Relaxed structures from a DFT study of these cases:
- an O vacancy with Mg in place of Hf beside it near the interface of amorphous HfO2 on amorphous In2O3
- an O vacancy near the interface of amorphous HfO2 on amorphous In2O3

They can include metastable forms and reference structures, such as a clean host or a free molecule. Learned potentials proposed many of the starting structures, and made any amorphous part.

A periodic cell (Hf39In52MgO157, charge -1, net moment 1 μB), relaxed in r2SCAN:
249
Lattice="11 0 0 0 11 0 0 0 26.2338" pbc="T T T"
O 10.911 9.539 0.042
Hf 5.439 5.622 0.237
Hf 7.715 8.231 0.211
O 5.873 9.559 0.223
O 9.519 7.219 0.282
O 10.953 4.623 0.413
In 9.832 0.273 0.618
O 1.086 0.888 0.561
O 3.794 6.622 0.589
O 7.738 0.92 0.731
In 1.732 5.782 0.749
O 2.703 3.759 0.991
O 2.824 9.742 1.143
In 5.734 0.435 1.362
In 0.755 2.949 1.382
In 4.389 8.42 1.538
O 3.782 1.356 1.578
O 6.467 7.392 1.712
O 8.679 9.421 1.667
O 9.908 2.028 1.862
In 7.94 2.931 2.008
O 5.53 4.753 2.03
In 10.686 8.428 1.955
O 1.466 7.377 2.196
In 2.142 0.217 2.464
O 6.095 2.124 2.607
In 4.183 3.185 2.655
O 1.001 4.846 2.861
O 8.208 4.773 3.052
O 5.605 10.192 3.13
O 0.205 10.265 3.117
O 1.363 2.02 3.272
In 7.455 9.175 3.306
In 6.444 6.017 3.44
O 4.262 7.57 3.496
In 10.127 5.394 3.602
O 9.899 7.495 3.719
In 10.282 1.456 3.883
In 2.364 6.543 3.865
O 8.248 2.03 4.047
O 3.476 4.618 4.155
In 6.325 1.002 4.51
O 2.706 10.591 4.472
O 4.293 2.112 4.571
In 1.563 3.674 4.636
O 7.092 7.633 4.565
O 10.416 3.477 4.705
O 7.911 10.471 4.856
In 4.284 9.113 4.965
In 0.845 9.684 5.109
O 6.385 5.077 5.393
O 2.265 8.113 5.389
In 8.274 3.629 5.453
O 1.238 5.643 5.567
O 10.699 0.519 5.676
O 9.215 5.52 5.69
In 8.91 7.548 5.666
In 4.777 3.777 5.782
O 5.127 10.855 6.037
In 3.201 0.95 6.066
O 6.658 2.461 6.149
O 1.795 2.604 6.416
O 10.355 8.903 6.448
In 8.991 10.588 6.597
O 4.678 8.048 6.761
In 10.742 4.92 7.019
In 2.61 6.752 7.046
In 5.996 6.362 7.141
O 4.153 5.247 7.21
O 7.595 7.873 7.283
O 4.204 2.392 7.412
O 9.623 3.066 7.377
In 0.319 1.57 7.52
O 1.873 10.895 7.465
In 5.97 1.335 7.749
O 7.432 10.817 7.964
O 1.558 5.007 8.126
In 5.877 9.273 8.146
O 10.127 6.468 8.309
O 10.137 0.038 8.375
In 2.933 3.577 8.528
O 7.301 5.05 8.572
In 0.281 9.149 8.557
O 1.714 7.669 8.657
O 4.652 10.935 8.856
In 8.285 7.019 9.121
O 5.867 7.38 9.138
O 1.502 2.11 9.34
In 8.652 3.377 9.298
In 2.627 0.257 9.484
O 6.582 2.306 9.533
O 9.521 8.775 9.71
In 0.701 5.981 9.754
O 10.417 4.269 9.91
In 8.646 10.735 9.971
In 5.994 4.426 10.137
O 3.996 4.155 10.179
O 6.641 9.821 10.324
O 1.289 9.945 10.346
O 9.303 1.726 10.608
In 5.615 0.643 10.733
In 0.323 2.833 11.088
In 5.666 7.879 11.142
O 3.637 0.9 11.239
O 7.894 7.165 11.203
O 7.774 4.136 11.279
O 1.621 4.714 11.498
O 0.405 7.108 11.451
O 3.511 7.44 11.537
O 5.682 5.799 11.743
In 9.625 8.195 11.835
In 1.893 8.636 11.841
In 3.607 5.314 12.028
O 8.924 10.189 12.073
O 6.738 0.99 12.393
In 8.239 2.464 12.413
O 1.027 1.637 12.728
O 10.182 3.645 12.846
In 7.681 5.683 12.751
In 3.119 2.006 12.909
In 0.226 5.464 12.997
O 5.651 8.838 12.968
O 4.437 3.533 13.087
O 0.23 8.97 13.265
O 9.464 6.726 13.441
In 7.146 10.163 13.397
In 10.312 10.812 13.568
O 9.259 1.539 14.016
O 7.204 3.438 14.166
O 3.961 5.892 14.158
O 1.5 4.031 14.266
Mg 5.165 7.556 14.38
O 3.755 0.857 14.511
O 6.575 6.029 14.489
Hf 0.17 2.618 14.56
O 8.96 9.444 14.646
In 2.326 10.264 14.621
Hf 5.334 4.225 14.793
O 0.813 6.472 14.764
O 0.599 0.521 15.12
O 6.905 0.335 15.177
Hf 10.459 7.953 15.183
O 6.638 8.494 15.495
Hf 7.957 2.144 15.643
Hf 2.46 5.535 15.561
O 9.691 3.55 15.666
O 1.196 8.87 15.723
O 3.578 3.803 15.933
Hf 4.896 0.566 16.229
O 9.173 6.419 16.212
O 3.715 9.859 16.248
O 5.902 2.566 16.271
Hf 7.179 6.819 16.436
O 3.364 7.091 16.465
Hf 8.038 9.92 16.523
O 9.179 0.708 16.587
O 0.928 2.448 16.585
O 5.755 5.313 16.675
O 9.882 8.971 16.961
Hf 9.401 4.672 17.291
Hf 2.439 8.575 17.318
Hf 0.111 0.798 17.393
O 1.753 5.011 17.41
O 8.052 3.167 17.501
O 6.259 10.713 17.496
O 3.62 1.163 17.655
Hf 2.586 3.102 17.656
O 7.449 8.295 17.805
Hf 6.263 3.969 18.006
O 0.802 7.444 18.122
O 1.258 10.293 18.105
O 7.69 5.578 18.268
O 4.42 3.448 18.558
O 10.621 4.456 18.801
O 8.549 10.252 18.835
O 10.071 1.577 19.019
O 1.491 1.668 18.961
Hf 10.26 8.641 18.965
O 3.199 9.013 19.243
Hf 6.577 9.673 19.16
Hf 1.272 5.822 19.33
Hf 2.9 0.14 19.405
O 5.798 7.894 19.597
O 2.138 3.871 19.655
O 3.221 6.173 19.68
O 9.131 7.259 19.864
O 4.957 10.778 19.896
Hf 0.244 2.943 20.126
O 6.151 4.514 20.076
Hf 7.184 6.447 20.186
Hf 8.96 0.582 20.415
O 10.538 10.008 20.421
Hf 4.095 3.735 20.515
O 7.22 1.831 20.576
O 0.533 7.555 20.619
Hf 4.021 7.631 20.614
O 3.663 1.742 20.797
O 7.189 10.293 21.068
O 0.313 4.99 21.173
O 9.598 2.512 21.323
O 8.438 5.194 21.306
O 1.995 10.751 21.259
Hf 5.617 0.827 21.497
O 5.497 6.585 21.621
Hf 7.468 3.518 21.814
Hf 9.917 6.597 21.834
Hf 0.894 9.149 21.843
O 1.098 2.51 22.004
O 3.202 4.746 22.003
O 7.829 7.648 21.956
O 5.389 2.906 22.125
O 2.799 8.044 22.161
O 9.292 0.183 22.395
O 10.031 8.569 22.687
O 4.297 10.968 22.734
Hf 2.51 1.113 22.826
Hf 8.05 9.602 22.893
Hf 1.321 4.506 23.015
O 0.598 6.494 23.243
Hf 10.255 1.816 23.265
O 6.524 4.763 23.272
Hf 6.61 6.783 23.401
O 6.813 0.32 23.548
O 8.234 2.771 23.478
Hf 4.472 4.434 23.605
O 6.195 8.82 23.66
O 0.834 0.592 23.777
O 3.031 2.854 23.825
O 9.117 6.339 23.884
O 1.181 9.036 23.912
O 10.753 3.698 23.994
Hf 2.67 7.324 24.132
O 4.673 6.425 24.163
O 2.528 5.261 24.477
Hf 5.07 10.333 24.538
Hf 10.477 7.906 24.728
O 8.612 9.088 24.821
O 3.16 0.469 24.864
O 9.403 1.16 25.017
O 3.558 8.959 24.952
Hf 7.464 1.793 25.083
In 9.392 4.786 25.3
O 4.958 3.937 25.525
O 6.929 6.599 25.495
O 5.498 1.197 25.559
Hf 1.823 10.143 25.596
O 1.262 7.346 25.66
In 3.549 2.297 25.872
O 7.883 3.597 26.154

A periodic cell (Hf39In52MgO157), relaxed in r2SCAN:
249
Lattice="11 0 0 0 11 0 0 0 26.2338" pbc="T T T"
O 10.899 9.55 0.045
Hf 5.379 5.636 0.205
Hf 7.693 8.254 0.223
O 5.854 9.577 0.22
O 9.495 7.242 0.304
O 1.073 0.909 0.541
O 10.905 4.645 0.454
In 9.798 0.27 0.628
O 3.751 6.656 0.597
O 7.71 0.934 0.736
In 1.692 5.807 0.823
O 2.675 3.786 0.987
O 2.812 9.773 1.134
In 0.737 2.947 1.345
In 5.707 0.457 1.358
O 3.763 1.388 1.571
In 4.363 8.446 1.553
O 8.667 9.456 1.665
O 9.889 2.04 1.847
O 6.455 7.469 1.757
In 7.92 2.942 1.999
O 5.5 4.792 2.01
In 10.668 8.461 1.961
O 1.46 7.443 2.235
In 2.129 0.244 2.452
O 6.074 2.152 2.604
In 4.166 3.219 2.642
O 0.998 4.912 2.872
O 8.165 4.771 3.085
O 5.573 10.218 3.124
O 0.19 10.304 3.113
O 1.351 2.057 3.253
In 7.408 9.173 3.281
In 6.396 6.045 3.436
O 4.242 7.591 3.517
In 10.095 5.412 3.57
O 9.853 7.505 3.693
In 10.276 1.485 3.864
In 2.347 6.588 3.903
O 8.241 2.04 4.041
O 3.471 4.647 4.156
O 2.708 10.608 4.441
In 6.318 1.017 4.494
O 4.283 2.139 4.556
In 1.554 3.711 4.617
O 7.049 7.652 4.575
O 10.405 3.513 4.689
O 7.894 10.471 4.829
In 4.279 9.135 4.98
In 0.852 9.733 5.101
In 8.245 3.67 5.409
O 6.359 5.095 5.389
O 2.253 8.156 5.447
O 1.256 5.676 5.592
In 8.888 7.574 5.629
O 10.696 0.556 5.657
O 9.203 5.547 5.692
In 4.76 3.788 5.78
In 3.194 0.991 6.018
O 5.12 10.881 6.022
O 6.649 2.483 6.139
O 1.795 2.663 6.408
O 10.348 8.926 6.418
In 8.981 10.63 6.552
O 4.667 8.055 6.779
In 10.749 4.938 6.992
In 5.984 6.364 7.122
In 2.607 6.786 7.097
O 4.139 5.251 7.228
O 7.591 7.87 7.263
O 4.193 2.389 7.423
O 9.65 3.09 7.389
O 1.882 10.948 7.389
In 0.32 1.603 7.498
In 5.968 1.337 7.731
O 7.436 10.825 7.939
In 5.919 9.263 8.128
O 1.544 5.054 8.153
O 10.128 0.056 8.328
O 10.157 6.495 8.294
In 2.94 3.631 8.504
In 0.242 9.143 8.471
O 7.301 5.02 8.572
O 1.736 7.701 8.77
O 4.687 10.909 8.852
In 8.285 6.979 9.067
O 5.894 7.358 9.118
O 1.507 2.167 9.331
In 8.656 3.361 9.291
In 2.664 0.341 9.381
O 6.59 2.275 9.535
O 9.505 8.757 9.667
In 0.659 5.992 9.786
In 8.69 10.738 9.939
O 10.375 4.314 9.967
In 5.998 4.389 10.146
O 3.993 4.141 10.196
O 1.246 10.065 10.15
O 6.719 9.784 10.303
O 9.349 1.716 10.599
In 5.652 0.581 10.728
In 0.327 2.869 11.092
In 5.739 7.84 11.116
O 3.658 0.813 11.218
O 7.92 7.051 11.166
O 7.767 4.072 11.286
In 2.001 8.638 11.388
O 1.611 4.798 11.503
O 0.415 7.216 11.498
O 3.605 7.449 11.525
O 5.707 5.767 11.773
In 9.571 8.137 11.766
In 3.626 5.304 12.036
O 9.098 10.137 12.063
O 6.837 0.893 12.355
In 8.282 2.413 12.415
O 1.039 1.697 12.737
In 7.728 5.597 12.761
In 3.146 1.925 12.877
O 10.168 3.686 12.87
O 5.768 8.816 12.928
In 0.254 5.492 13.036
O 4.409 3.495 13.096
O 1.256 9.619 13.086
In 7.293 10.106 13.401
O 9.498 6.781 13.455
In 10.546 10.812 13.47
O 9.324 1.473 13.994
O 7.205 3.373 14.147
O 3.998 5.883 14.168
O 1.477 4.071 14.295
Mg 5.289 7.484 14.267
O 3.777 0.754 14.465
O 6.624 5.964 14.496
Hf 0.164 2.638 14.582
O 9.277 9.42 14.6
Hf 5.337 4.172 14.792
O 0.85 6.516 14.771
In 2.281 10.289 14.771
O 6.973 0.264 15.15
O 0.623 0.581 15.178
Hf 10.402 7.849 15.356
O 6.897 8.453 15.363
Hf 7.974 2.084 15.624
Hf 2.481 5.537 15.576
O 9.643 3.504 15.669
O 1.103 8.865 15.795
O 3.577 3.785 15.936
Hf 4.891 0.553 16.225
O 5.891 2.507 16.231
O 9.177 6.314 16.248
O 3.716 9.806 16.256
Hf 7.192 6.767 16.454
O 3.349 7.077 16.516
Hf 8.04 9.889 16.54
O 9.192 0.656 16.604
O 0.88 2.506 16.629
O 5.762 5.267 16.67
O 9.76 8.822 17.057
Hf 9.376 4.578 17.338
Hf 0.112 0.812 17.409
O 1.757 5.008 17.42
Hf 2.408 8.545 17.362
O 8.015 3.087 17.514
O 6.261 10.698 17.46
O 3.575 1.131 17.605
Hf 2.573 3.099 17.662
O 7.271 8.261 17.786
Hf 6.252 3.93 18.022
O 0.78 7.419 18.144
O 1.218 10.274 18.132
O 7.689 5.53 18.279
O 4.418 3.386 18.565
O 10.618 4.431 18.825
O 8.513 10.202 18.842
O 10.056 1.565 19.03
O 1.488 1.656 18.97
Hf 10.266 8.627 19.038
Hf 6.532 9.672 19.166
Hf 1.264 5.8 19.349
O 3.19 9.001 19.266
Hf 2.882 0.129 19.423
O 2.131 3.858 19.658
O 3.21 6.165 19.691
O 5.784 7.915 19.704
O 9.094 7.259 19.874
O 4.945 10.818 19.866
Hf 0.238 2.922 20.148
O 6.124 4.512 20.07
Hf 7.157 6.438 20.212
Hf 8.934 0.571 20.425
Hf 4.082 3.723 20.522
O 10.512 10.021 20.465
O 7.204 1.832 20.579
O 0.507 7.562 20.642
Hf 3.998 7.605 20.666
O 3.635 1.734 20.819
O 7.16 10.29 21.07
O 0.302 4.983 21.182
O 9.584 2.497 21.331
O 8.419 5.184 21.316
O 1.983 10.732 21.262
Hf 5.603 0.825 21.507
O 5.465 6.534 21.666
Hf 7.457 3.508 21.831
Hf 9.892 6.59 21.861
Hf 0.875 9.15 21.884
O 1.081 2.499 22.017
O 3.178 4.733 21.998
O 7.804 7.632 21.97
O 5.376 2.905 22.125
O 2.766 8.022 22.198
O 9.252 0.183 22.406
O 10.004 8.562 22.705
O 4.278 10.944 22.721
Hf 2.505 1.108 22.825
Hf 8.02 9.595 22.902
Hf 1.304 4.499 23.028
Hf 10.24 1.798 23.275
O 6.52 4.747 23.3
O 0.547 6.473 23.27
Hf 6.614 6.766 23.436
O 6.784 0.32 23.539
O 8.231 2.765 23.486
Hf 4.455 4.439 23.597
O 6.177 8.808 23.67
O 0.82 0.555 23.759
O 3.012 2.855 23.821
O 9.065 6.333 23.899
O 1.157 9.011 23.942
O 10.748 3.676 24.02
O 4.675 6.413 24.218
Hf 2.648 7.319 24.18
O 2.524 5.258 24.463
Hf 5.051 10.331 24.541
O 3.147 0.478 24.85
Hf 10.449 7.902 24.753
O 8.59 9.096 24.829
O 9.382 1.146 25.021
O 3.536 8.966 24.963
Hf 7.444 1.792 25.086
In 9.375 4.771 25.301
O 4.931 3.934 25.519
O 6.912 6.605 25.536
O 5.477 1.202 25.551
Hf 1.803 10.165 25.593
O 1.226 7.318 25.685
In 3.526 2.309 25.866
O 7.864 3.591 26.15

A periodic cell (Hf39In52MgO157, charge -2), relaxed in r2SCAN:
249
Lattice="11 0 0 0 11 0 0 0 26.2338" pbc="T T T"
O 10.915 9.537 0.051
Hf 5.447 5.622 0.239
Hf 7.723 8.229 0.207
O 5.874 9.559 0.224
O 9.519 7.21 0.27
O 10.966 4.621 0.413
In 9.838 0.278 0.602
O 1.091 0.885 0.567
O 3.803 6.62 0.596
O 7.744 0.918 0.722
In 1.739 5.787 0.742
O 2.71 3.76 0.992
O 2.831 9.736 1.146
In 5.742 0.437 1.361
In 0.764 2.953 1.397
In 4.404 8.421 1.543
O 3.787 1.354 1.582
O 6.479 7.387 1.709
O 8.69 9.417 1.667
O 9.915 2.023 1.857
In 7.952 2.939 2.007
O 5.539 4.755 2.033
In 10.697 8.44 1.974
O 1.469 7.373 2.198
In 2.148 0.213 2.47
O 6.104 2.129 2.595
In 4.187 3.189 2.656
O 1.015 4.845 2.864
O 8.234 4.794 3.012
O 5.629 10.192 3.126
O 0.222 10.264 3.15
O 1.375 2.018 3.28
In 7.476 9.174 3.314
In 6.479 6.011 3.436
O 4.272 7.577 3.496
In 10.142 5.386 3.612
O 9.891 7.483 3.71
In 10.285 1.433 3.876
In 2.374 6.545 3.869
O 8.255 2.039 4.039
O 3.481 4.622 4.159
In 6.346 1.009 4.503
O 2.735 10.596 4.468
O 4.314 2.124 4.564
O 7.107 7.631 4.57
O 10.418 3.46 4.675
In 1.562 3.679 4.65
O 7.942 10.478 4.853
In 4.31 9.116 4.971
In 0.89 9.713 5.172
O 6.424 5.069 5.386
O 2.293 8.113 5.39
In 8.32 3.607 5.492
O 1.239 5.643 5.579
O 10.693 0.525 5.686
O 9.253 5.51 5.715
In 8.934 7.538 5.667
In 4.804 3.785 5.777
O 5.151 10.874 6.014
In 3.225 0.965 6.059
O 6.681 2.456 6.151
O 1.804 2.61 6.425
O 10.375 8.892 6.452
In 9.003 10.563 6.613
O 4.717 8.061 6.765
In 2.638 6.745 7.045
In 10.761 4.944 7.096
In 6.029 6.364 7.133
O 4.187 5.258 7.192
O 7.63 7.865 7.288
O 4.226 2.401 7.398
O 9.639 3.069 7.368
O 1.891 10.891 7.414
In 0.33 1.554 7.523
In 5.98 1.318 7.735
O 7.443 10.803 7.973
O 1.599 5.022 8.151
In 5.896 9.257 8.183
O 10.155 0.014 8.385
O 10.169 6.515 8.361
In 2.935 3.548 8.529
O 7.327 5.036 8.56
O 1.748 7.674 8.634
In 0.267 9.097 8.607
O 4.65 10.923 8.829
In 8.29 7.009 9.146
O 5.907 7.351 9.141
O 1.511 2.081 9.325
In 8.671 3.372 9.302
In 2.622 0.209 9.474
O 6.588 2.295 9.516
O 9.503 8.773 9.74
In 0.779 6.014 9.805
O 10.462 4.267 9.85
In 8.653 10.728 9.996
In 6.005 4.413 10.125
O 4.006 4.148 10.163
O 6.625 9.81 10.327
O 1.314 9.895 10.353
O 9.312 1.721 10.595
In 5.617 0.646 10.713
In 0.342 2.843 11.078
O 3.647 0.931 11.193
O 7.887 7.154 11.22
In 5.642 7.842 11.155
O 7.791 4.121 11.256
O 3.506 7.395 11.426
O 1.62 4.71 11.495
O 0.467 7.149 11.497
O 5.699 5.76 11.749
In 9.625 8.167 11.861
In 3.609 5.32 12.011
In 1.996 8.725 11.996
O 8.899 10.187 12.092
O 6.725 0.998 12.385
In 8.249 2.454 12.402
O 1.064 1.681 12.712
O 10.184 3.629 12.822
In 7.666 5.65 12.769
In 3.144 1.989 12.896
In 0.223 5.466 13.007
O 5.636 8.809 12.982
O 4.43 3.543 13.084
O 9.439 6.638 13.435
O 0.036 8.877 13.354
In 7.107 10.165 13.392
In 10.244 10.757 13.659
O 9.243 1.536 14.015
O 7.2 3.456 14.148
O 3.935 5.895 14.148
O 1.479 4.051 14.273
Mg 5.109 7.57 14.43
In 2.392 10.166 14.439
O 3.771 0.893 14.52
Hf 0.176 2.602 14.532
O 6.546 6.037 14.508
O 8.832 9.421 14.682
Hf 5.318 4.233 14.789
O 0.78 6.46 14.809
O 0.599 0.516 15.097
O 6.869 0.347 15.182
Hf 10.454 7.957 15.192
Hf 7.941 2.155 15.633
Hf 2.445 5.535 15.559
O 6.529 8.493 15.573
O 9.689 3.548 15.653
O 1.171 8.894 15.719
O 3.564 3.804 15.933
Hf 4.863 0.561 16.208
O 9.139 6.429 16.224
O 3.697 9.863 16.207
O 5.897 2.588 16.267
O 3.351 7.108 16.44
Hf 7.144 6.825 16.45
Hf 7.999 9.932 16.538
O 9.157 0.716 16.576
O 0.924 2.443 16.574
O 5.724 5.319 16.694
O 9.879 9.033 16.964
Hf 9.396 4.676 17.268
Hf 2.417 8.606 17.268
Hf 0.103 0.78 17.352
O 1.754 5.013 17.416
O 8.046 3.177 17.491
O 6.23 10.712 17.512
Hf 2.576 3.097 17.647
O 3.607 1.157 17.661
O 7.484 8.296 17.834
Hf 6.251 3.966 18.001
O 0.778 7.446 18.116
O 1.242 10.293 18.119
O 7.675 5.575 18.275
O 4.409 3.442 18.559
O 10.612 4.459 18.791
O 8.522 10.277 18.845
Hf 10.244 8.648 18.948
O 10.068 1.57 19.004
O 1.481 1.669 18.953
O 3.181 9.014 19.226
Hf 6.563 9.676 19.165
Hf 1.259 5.829 19.318
Hf 2.882 0.139 19.394
O 5.782 7.887 19.572
O 2.125 3.871 19.655
O 3.212 6.164 19.685
O 9.134 7.253 19.868
O 4.935 10.768 19.911
Hf 0.235 2.943 20.106
O 6.137 4.517 20.081
Hf 7.179 6.453 20.17
Hf 8.953 0.591 20.405
O 10.522 10.006 20.417
Hf 4.078 3.742 20.51
O 7.207 1.836 20.573
O 0.532 7.558 20.621
Hf 4.004 7.643 20.589
O 3.654 1.748 20.799
O 7.17 10.3 21.079
O 0.3 4.997 21.171
O 9.59 2.521 21.311
O 8.423 5.203 21.308
O 1.984 10.758 21.261
Hf 5.602 0.833 21.492
O 5.489 6.604 21.612
Hf 7.451 3.526 21.806
Hf 9.911 6.602 21.826
Hf 0.884 9.153 21.834
O 1.087 2.517 22.001
O 3.191 4.75 22.008
O 7.823 7.662 21.951
O 5.377 2.912 22.128
O 2.797 8.054 22.153
O 9.287 0.191 22.391
O 10.028 8.574 22.686
O 4.293 10.979 22.742
Hf 2.5 1.118 22.823
Hf 8.048 9.609 22.891
Hf 1.311 4.513 23.009
O 0.601 6.505 23.241
Hf 10.249 1.829 23.252
O 6.513 4.77 23.27
Hf 6.595 6.792 23.385
O 8.222 2.772 23.467
O 6.814 0.321 23.562
Hf 4.463 4.436 23.605
O 6.195 8.826 23.666
O 0.825 0.607 23.777
O 3.026 2.854 23.83
O 9.122 6.346 23.881
O 1.178 9.047 23.908
O 10.742 3.71 23.99
Hf 2.667 7.328 24.117
O 4.661 6.431 24.152
O 2.518 5.265 24.479
Hf 5.07 10.338 24.539
Hf 10.478 7.909 24.722
O 8.618 9.098 24.823
O 3.154 0.468 24.869
O 3.558 8.958 24.947
O 9.403 1.175 25.01
Hf 7.463 1.799 25.078
In 9.396 4.804 25.31
O 4.955 3.942 25.526
O 6.923 6.607 25.485
O 5.495 1.203 25.562
Hf 1.829 10.134 25.601
O 1.268 7.358 25.658
In 3.548 2.295 25.874
O 7.885 3.606 26.151

A periodic cell (Hf39In52MgO157), relaxed in r2SCAN:
249
Lattice="11 0 0 0 11 0 0 0 26.2338" pbc="T T T"
O 10.867 9.492 0.027
Hf 7.691 8.162 0.221
O 5.838 9.488 0.231
Hf 5.484 5.534 0.299
O 9.496 7.156 0.273
O 10.945 4.581 0.425
In 9.803 0.232 0.624
O 1.049 0.833 0.565
O 3.815 6.519 0.553
O 7.708 0.873 0.736
In 1.742 5.723 0.684
O 2.69 3.701 0.993
O 2.795 9.686 1.135
In 5.711 0.362 1.374
In 0.738 2.906 1.392
In 4.343 8.333 1.482
O 3.761 1.292 1.584
O 6.448 7.257 1.674
O 8.651 9.353 1.667
O 9.882 1.989 1.866
In 10.682 8.361 1.937
In 7.908 2.877 2.032
O 5.53 4.652 2.075
O 1.47 7.309 2.144
In 2.112 0.164 2.457
O 6.075 2.04 2.625
In 4.162 3.097 2.685
O 0.995 4.799 2.88
O 8.2 4.724 3.056
O 0.177 10.211 3.094
O 5.588 10.129 3.156
O 1.351 1.972 3.269
In 7.452 9.142 3.321
O 4.24 7.48 3.438
In 6.432 5.953 3.461
In 10.114 5.343 3.607
O 9.938 7.452 3.731
In 2.332 6.464 3.832
In 10.266 1.416 3.884
O 8.229 1.979 4.067
O 3.47 4.528 4.17
In 6.317 0.937 4.538
O 7.111 7.574 4.541
O 2.68 10.545 4.463
O 4.314 2.014 4.614
In 1.54 3.62 4.647
O 10.397 3.426 4.708
In 4.229 9.036 4.88
O 7.889 10.419 4.886
In 0.81 9.622 5.076
O 2.229 8.053 5.337
O 6.381 5.008 5.412
In 8.268 3.582 5.469
O 1.24 5.587 5.579
O 10.697 0.484 5.673
O 9.21 5.483 5.696
In 8.923 7.512 5.664
In 4.76 3.709 5.807
In 3.19 0.878 6.077
O 5.104 10.698 6.077
O 6.643 2.401 6.173
O 1.804 2.544 6.401
O 10.345 8.886 6.455
In 8.992 10.572 6.613
O 4.637 7.906 6.652
In 10.732 4.911 7.045
In 2.608 6.688 7.019
O 4.154 5.175 7.227
In 5.992 6.306 7.151
O 7.559 7.857 7.244
O 9.582 3.072 7.386
In 0.311 1.576 7.513
O 4.173 2.314 7.465
O 1.872 10.85 7.473
In 5.981 1.336 7.812
In 5.796 9.29 7.864
O 7.423 10.789 7.976
O 1.541 4.969 8.153
O 10.149 6.536 8.258
O 10.149 0.049 8.371
In 0.328 9.146 8.55
In 2.944 3.557 8.588
O 7.262 5.165 8.623
O 1.76 7.646 8.64
O 4.732 10.846 8.893
In 8.326 7.1 9.089
O 5.829 7.582 9.146
O 1.451 2.121 9.327
In 8.591 3.43 9.297
In 2.666 0.244 9.434
O 6.583 2.424 9.529
In 0.69 6.03 9.748
O 9.553 8.81 9.722
O 10.331 4.362 9.888
In 8.72 10.792 9.974
O 3.991 4.447 10.117
In 5.983 4.599 10.234
O 1.337 9.927 10.31
O 9.285 1.806 10.617
O 6.819 10.03 10.581
In 5.682 0.772 10.746
O 3.715 1.311 10.891
In 0.276 2.92 11.05
In 5.911 8.099 11.119
O 7.92 7.2 11.188
O 7.718 4.241 11.338
O 1.525 4.726 11.461
O 0.413 7.17 11.457
O 5.631 5.978 11.914
In 9.632 8.244 11.864
In 1.889 8.709 11.936
In 3.499 5.193 12.065
O 9.069 10.304 12.099
O 3.415 7.378 12.198
In 8.257 2.567 12.442
O 6.693 1.173 12.486
O 0.895 1.696 12.716
In 3.079 1.541 12.818
O 10.128 3.707 12.86
In 7.645 5.763 12.859
O 2.57 10.415 12.941
O 4.196 3.328 12.982
In 0.204 5.529 13.014
O 5.712 8.973 12.981
In 10.619 0.01 13.32
In 7.247 10.314 13.328
O 9.465 6.737 13.445
O 0.109 8.985 13.358
Mg 4.885 7.285 13.655
O 9.236 1.549 14.041
O 7.103 3.606 14.206
O 4.004 5.592 14.248
O 1.399 4.119 14.288
O 6.687 6.797 14.436
Hf 0.106 2.7 14.6
O 3.858 1.121 14.731
O 8.689 9.311 14.746
Hf 5.013 3.832 14.76
O 0.786 6.531 14.824
In 2.376 10.459 14.956
O 6.918 0.343 15.221
O 0.574 0.606 15.162
Hf 10.434 8.039 15.169
Hf 7.93 2.243 15.626
Hf 2.4 5.527 15.613
O 9.614 3.648 15.662
O 1.219 8.918 15.75
O 3.423 3.7 15.998
O 5.873 2.546 16.321
O 9.115 6.476 16.25
Hf 7.108 6.791 16.329
Hf 4.934 0.602 16.368
O 5.804 5.191 16.393
O 3.809 9.867 16.409
O 3.326 7.063 16.474
O 9.203 0.88 16.628
O 0.834 2.524 16.647
Hf 8.159 10.143 16.56
O 9.894 9.048 16.979
O 6.918 8.567 17.144
Hf 9.343 4.733 17.318
Hf 2.412 8.53 17.349
Hf 0.109 0.841 17.443
O 8.008 3.223 17.514
O 1.711 5.017 17.459
O 6.413 0.042 17.645
Hf 2.505 3.092 17.746
O 3.593 1.204 17.752
Hf 6.195 4.014 17.93
O 0.785 7.438 18.139
O 1.295 10.323 18.091
O 7.544 5.658 18.195
O 4.355 3.566 18.548
O 10.559 4.466 18.828
O 8.51 10.088 18.823
O 1.423 1.667 19.005
Hf 10.245 8.62 18.983
O 10.012 1.54 19.06
Hf 6.492 9.686 19.092
O 3.165 9.006 19.253
Hf 2.86 0.12 19.424
Hf 1.241 5.808 19.366
O 5.836 7.837 19.436
O 2.093 3.865 19.712
O 3.182 6.2 19.689
O 9.012 7.281 19.765
O 4.92 10.699 19.929
O 6.149 4.465 20.078
Hf 0.171 2.942 20.165
Hf 7.133 6.4 20.213
Hf 8.909 0.523 20.425
O 10.517 9.991 20.42
Hf 4.089 3.699 20.533
O 7.19 1.771 20.6
O 0.442 7.515 20.619
Hf 4.028 7.654 20.577
O 3.654 1.715 20.783
O 7.165 10.22 21.028
O 0.271 4.954 21.203
O 9.538 2.48 21.35
O 8.448 5.146 21.265
O 1.951 10.736 21.272
Hf 5.599 0.781 21.531
O 5.491 6.626 21.561
Hf 7.455 3.479 21.8
Hf 0.87 9.117 21.843
Hf 9.88 6.559 21.854
O 1.054 2.479 22.015
O 3.191 4.713 22.012
O 7.825 7.582 21.974
O 5.37 2.856 22.145
O 2.767 8.024 22.108
O 9.246 0.149 22.394
O 10.003 8.543 22.689
O 4.242 10.934 22.741
Hf 2.463 1.08 22.845
Hf 8.016 9.559 22.886
Hf 1.3 4.46 23.031
O 6.481 4.763 23.206
O 0.6 6.474 23.227
Hf 10.209 1.788 23.284
Hf 6.548 6.77 23.404
O 6.762 0.297 23.512
O 8.189 2.761 23.502
Hf 4.449 4.394 23.619
O 6.146 8.805 23.622
O 0.787 0.567 23.793
O 2.991 2.823 23.834
O 9.142 6.285 23.888
O 1.161 9.014 23.893
O 10.731 3.661 24.012
O 4.612 6.407 24.064
Hf 2.638 7.29 24.088
O 2.494 5.227 24.501
Hf 5.026 10.294 24.534
Hf 10.454 7.867 24.721
O 8.555 9.018 24.809
O 3.12 0.429 24.874
O 3.528 8.911 24.942
O 9.352 1.116 25.02
Hf 7.423 1.767 25.096
In 9.373 4.75 25.328
O 4.964 3.888 25.523
O 6.897 6.545 25.462
O 5.47 1.136 25.567
O 1.25 7.329 25.643
Hf 1.788 10.093 25.601
In 3.533 2.252 25.881
O 7.841 3.572 26.177
